BClBrI (P21/m) was studied in LDA (remark: doubtful: it includes the strain energy of another functional's geometry), where its heat of formation equals -0.7 eV/atom.
NbCrN (P4/nmm) was studied in MACE-MPA-0 (machine-learned potential), where its heat of formation equals -0.8 eV/atom.